We ran r2SCAN+rVV10 on the (010) surface plane of silver cobalt fluoride AgCoF4 in Cmmm (3.6 Å film) (remark: not the ground state; doubtful: it includes the strain energy of another functional's geometry) and found that its surface energy σ is 0.32 J/m². When the (100) surface plane of CaPtAl intermetallic in Pnma (3.5 Å film) is calculated with WC (remark: doubtful: it includes the strain energy of another functional's geometry), the surface energy σ is 1.38 J/m². We ran r2SCAN+SOC on the (101) surface of Mg2Pt in I4/mcm (6.3 Å film) and found that its surface energy σ is 1.22 J/m². When the (100) surface of Ag2HgSiSe4 in I-42m (14.6 Å film) is calculated with PET-MAD-S 1.6 (machine-learned potential), the surface energy σ is 0.42 J/m².